Calculated properties

[DFT (PBEsol)] NbWMo (space group Fmm2), +1.2% biaxial strain in the (001) plane: lattice constant a = 3.213 Å, lattice constant b = 4.567 Å, lattice constant c = 13.33 Å, density = 12.65 g/cm³, mean distance to the nearest neighbour = 2.711 Å, shortest distance from Nb to its first shell of neighbours = 2.764 Å
[DFT (PBE)] CuPt-ordered Ga2PAs, (0001) biaxial strain, ε = +0.75%: lattice constant a = 4.008 Å, lattice constant c = 19.43 Å, density = 4.523 g/cm³, mean distance to the nearest neighbour = 2.418 Å, shortest distance from P to its first shell of neighbours = 2.386 Å, longest distance from P to its first shell of neighbours = 2.433 Å
[DFT (PBE)] NiSnSe (space group P213), (111) biaxial strain, ε = -3%: lattice constant a = 6.045 Å, density = 7.727 g/cm³, mean distance to the nearest neighbour = 2.452 Å, shortest distance from Ni to its first shell of neighbours = 2.376 Å, longest distance from Ni to its first shell of neighbours = 2.613 Å, strain normal to the (111) plane = 2.692 %
[DFT (PBE)] gallium(II) sulfide, two-dimensional crystal: lattice constant a = 3.653 Å, mean distance to the nearest neighbour = 2.374 Å, height between the outermost atoms = 4.654 Å, shortest distance from Ga to its first shell of neighbours = 2.374 Å, longest distance from Ga to its first shell of neighbours = 2.474 Å
[PBE+D3(BJ)] ZrSnS3Se (space group P3m1), uniaxial strain ε = -0.75% along [1-100]: lattice constant a = 3.660 Å, lattice constant c = 11.65 Å, density = 4.709 g/cm³, mean distance to the nearest neighbour = 2.583 Å, shortest distance from S to its first shell of neighbours = 2.545 Å, longest distance from S to its first shell of neighbours = 2.586 Å
[DFT (r2SCAN)] PbHgSe2 (space group R-3m), at 1 GPa: lattice constant a = 4.217 Å, lattice constant c = 20.28 Å, density = 9.023 g/cm³, mean distance to the nearest neighbour = 2.929 Å, mean distance from the Se site to its 6 nearest neighbours = 2.966 Å
[DFT (PBE)] Ta3VO10 (space group Pm), uniaxial strain ε = -3% along [010]: lattice constant a = 3.941 Å, lattice constant b = 3.703 Å, lattice constant c = 13.03 Å, density = 6.584 g/cm³, mean distance to the nearest neighbour = 1.846 Å, shortest distance from O to its first shell of neighbours = 1.608 Å
[DFT (PBE)] α-molybdenum disilicide (space group I4/mmm), uniaxial strain ε = -0.8% along [110]: lattice constant a = 3.206 Å, lattice constant c = 7.884 Å, density = 6.235 g/cm³, mean distance to the nearest neighbour = 2.603 Å, shortest distance from Si to its first shell of neighbours = 2.602 Å, longest distance from Si to its first shell of neighbours = 2.642 Å [lab value: unstrained MoSi2 (C11, tetragonal, I4/mmm): density 6.24 g/cm³ (X-ray); unstrained MoSi2 (C11b, I4/mmm): a = 3.206, c = 7.845 Å]
[DFT (PBE)] GeSi2N4 (space group Pm), (100) biaxial strain, ε = -1.2%: lattice constant a = 7.834 Å, lattice constant b = 2.950 Å, lattice constant c = 7.719 Å, density = 3.945 g/cm³, mean distance to the nearest neighbour = 1.756 Å, shortest distance from N to its first shell of neighbours = 1.719 Å
[PBE+D3(BJ)] AuAlSe2 (space group Pmn21): lattice constant a = 3.927 Å, lattice constant b = 10.82 Å, lattice constant c = 4.381 Å, density = 6.811 g/cm³, mean distance to the nearest neighbour = 2.451 Å, shortest distance from Se to its first shell of neighbours = 2.375 Å
[DFT (PBEsol)] Mg2GaAl3O8 (space group Cm), uniaxial strain ε = +1.2% along [010]: lattice constant a = 16.85 Å, lattice constant b = 3.150 Å, lattice constant c = 5.356 Å, density = 3.846 g/cm³, mean distance to the nearest neighbour = 1.904 Å, shortest distance from O to its first shell of neighbours = 1.761 Å
[DFT (PBE)] FeNiSi2 (space group P21), -1.5% biaxial strain in the (001) plane: lattice constant a = 4.387 Å, lattice constant b = 4.408 Å, lattice constant c = 4.519 Å, density = 6.489 g/cm³, mean distance to the nearest neighbour = 2.299 Å, shortest distance from Fe to its first shell of neighbours = 2.271 Å
[DFT (PBEsol)] MnCoAs4 (space group P2/m), (001) biaxial strain, ε = +2%: lattice constant a = 5.375 Å, lattice constant b = 2.924 Å, lattice constant c = 5.913 Å, density = 7.390 g/cm³, mean distance to the nearest neighbour = 2.363 Å, shortest distance from As to its first shell of neighbours = 2.362 Å
[PBE+U] KFeSnO4 (space group Pnma): lattice constant a = 9.083 Å, lattice constant b = 6.030 Å, lattice constant c = 10.50 Å
[DFT (PBEsol)] rock-salt lutetium monosulfide (space group Fm-3m): lattice constant a = 5.307 Å, density = 9.198 g/cm³, mean distance to the nearest neighbour = 2.654 Å, shortest distance from Lu to another atom = 2.654 Å [lab value: a = 5.35 Å (cubic)]
[DFT (PBEsol)] L12 NbRu3: lattice constant a = 3.850 Å, density = 11.53 g/cm³, mean distance to the nearest neighbour = 2.722 Å, shortest distance from Nb to its first shell of neighbours = 2.722 Å, longest distance from Nb to its first shell of neighbours = 2.722 Å